We ran rev-vdW-DF2 on the reaction Ir(acac)(CO)2* + H* → Ir(CO)2* + Hacac* on Ir(211) precovered with 5.5 H per nm² (1.82 nm² cell, Hacac: acetylacetone (enol), acac: acetylacetonate) (remark: the barrier may be too low, as DFT didn't follow the whole path; DFT didn't follow the whole path) and found that its Ir-O separation at the saddle point for the dissociating bond is 3.07 Å, its length of the forming O-H bond in the transition state is 1.00 Å, its abs(ν_imag) at the TS, rigid slab is 72 cm-1, its net adsorbate charge at the transition state from Bader analysis is 0.08 e and its change in forward activation energy on including zero-point energy is 0.08 eV.